Simulation summary

| formula | method | remark | closest O separation at the energetically most favourable adsorption site [Å] | height above the topmost atom of the clean surface at the most stable adsorption site [Å] | q_Bader at the most stable adsorption site [e] | absolute value of the Hirshfeld-projected spin moment on the adatom, most stable site [μB] |
|---|---|---|---|---|---|---|
| single Cu adatom on TiN(111), with a full layer of O in the places of the next N, and H on one O in three | r²SCAN+rVV10 | the adatom is only metastable, as it can react with the surface; an idealized termination | 1.91 | 0.19 | 0.61 | 0.00 |